Calculated properties

According to r2SCAN meta-GGA, the (110) surface of Ba2GdNbO6 (space group I4/m) (ending in O over 2 Ba, from the bulk band edges) has an electron affinity of 0.6 eV.
According to HSE06 hybrid DFT, a (01-120) slab of Zn5Se4S (space group R3m) (terminated by Zn5Se4S over Zn5Se4S, from the bulk band edges) has an electron affinity of 3.8 eV.